DFT results

RhNiCu (P3m1) by DFT-PBE → E_form 0.06 eV atom⁻¹
CNTi2 (P-3m1), at the lattice parameters of Zr2CN by DFT-PBE → average distance from each atom to its closest neighbor 2.317 Å, avg. NN distance at the Ti site (6 neighbors) 2.331 Å
CuAu-ordered In0.5Ga0.5Sb, biaxially strained by -4.5% in the (110) plane by PET-MAD-S 1.6 (machine-learned potential) → E_strain 28.97 meV per atom, direction-averaged in-plane stress σip (positive for tension) -3.375 GPa
HgMnSeTe (P3m1) by PW91+U → magnetic moment per atom 1.25 μB/atom
LuNi2B2C (lutetium nickel borocarbide) (I4/mmm), P = 4 GPa by DFT-PBE → lattice parameter a 3.448 Å, cell length c 10.49 Å, crystal density 8.686 g/cm^3, average distance from each atom to its closest neighbor 1.837 Å, shortest C–neighbor distance in the first coordination shell 1.486 Å, distance from C to its farthest first-shell neighbor 1.486 Å; vs expt.: LuNi2B2C (I4/mmm) at ambient pressure: a = 3.462 Å (298 K)
B2NP (R3m), biaxially strained by +2% in the (0001) plane by PET-MAD-S 1.6 (machine-learned potential) → lowest zone-center optical phonon frequency (negative if imaginary) 311.1 1/cm
Ta-Cu compound TaCu (P4/mmm) by DFT-PBE → average volume per atom 15.1 Å³/atom
ordered PbS0.5Se0.5 (Amm2) by DFT (LDA) → average volume per atom 25.8 Å³/atom
ordered Ge0.5Si0.5O2 (Cmmm), biaxially strained by +2% in the (100) plane by DFT-PBEsol → lowest zone-center optical phonon frequency (negative if imaginary) 190.2 1/cm, average electronic part of the relative permittivity 4.032
Li3VO4 (Pmn21), at 12 GPa by DFT-PBEsol → distance from V to its farthest first-shell neighbor 1.726 Å, volume change -16.68 %
ScMoC2 (scandium molybdenum carbide) (P6_3/mmc) by BLYP → average volume per atom 11.6 Å³/atom
Ge2Si (Imm2) by DFT-PBEsol → lattice parameter a 3.965 Å, cell length b 11.87 Å, cell length c 5.590 Å, crystal density 4.375 g/cm^3, average distance from each atom to its closest neighbor 2.413 Å, minimum Si–neighbor distance d_min 2.405 Å
Ba3Ti2SnO9 (barium titanium tin oxide) (Cmm2) by rigid-ion Morse (force field) (remark: doubtful) → G_VRH 89.31 GPa, isotropic Young's modulus in the Voigt–Reuss–Hill (VRH) scheme 225.8 GPa, isotropic Poisson ratio (VRH) 0.264, isotropic aggregate VP 6.572 km s⁻¹, shear sound speed (polycrystalline) 3.721 km s⁻¹, Debye temperature (elastic) 521.0 K
C2SiTa (Pmm2) by rev-vdW-DF2 → electronic DOS in a window of about ±0.2 eV centered on the Fermi energy 0.388 states/eV per atom
ScGaO3 (scandium gallium oxide) (R32), biaxially strained by -1% in the (0001) plane by DFT-PBE → calculated band gap Eg 3.77 eV
Ga5AlN6 (P3m1), -1.2% biaxial strain in the (10-10) plane by DFT-PBE (remark: without LO-TO splitting) → top zone-centre optical mode 773 1/cm